Task: estimate the rev-vdW-DF2 result for the band of the antisymmetric stretch of H bonded to Ge and Si (one mode per cell) at the reacting site after the step Cl* + H* → HCl(g) (with both atoms from the first of two neighbouring top atoms that aren't dimerised (SiH-Cl and GeH-H); each site atom also has an outer H) on otherwise H-terminated Si(001)-2×1 (in-plane cell area of 2.4 nm²) (remark: the product may have lower forms).
Answer: harmonic frequency 1410 1/cm

Q: What does DFT-PBEsol give for the band of the bend of OH bonded to Hf (mixed with the torsion of OH bonded to Si; Hf-O stretch of OH bonded to Hf; one mode per cell) at the reacting site after the step Hf-O-H* + HfCl4 → Hf-O-HfCl3* + HCl (earlier: HfCl4 binds at O-H and loses Cl as HCl, then H2O replaces the grafted group's Cl with OH, releasing HCl (three times)) on α-cristobalite SiO2(101) surface with 4.9 single silanol groups per nm² (in-plane cell area of 1.6 nm²) (remark: such values missed their lab check in r2SCAN+rVV10; the product may have lower forms)?
A: The harmonic frequency is 490 1/cm.